According to LDA, the (10-10) facet of CaAg2Ga (#166) (7.8 Å film) (remark: doubtful: it includes the strain energy of another functional's geometry) has a γ_surf of 1.06 J/m².